Calculations on the zinc chromium protactinium oxide ZnCrPa₂O₈ [C2/m] with r²SCAN yield a valence-band separation E_v1 − E_v2 within the VBM spin channel of 0.12 eV.